DFT results

Task: estimate the rev-vdW-DF2 result for adsorbed Rh(CH2CHCH2)3 on Rh(111) with preadsorbed O at 10.2 atoms/nm² (1.57 nm² cell) (remark: this method missed its lab check on clean surfaces; an adsorbed state may be short-lived; it may split as it lands; it binds differently on the clean surface).
Answer: E_ads − E_ads(clean surface), positive if weaker 0.41 eV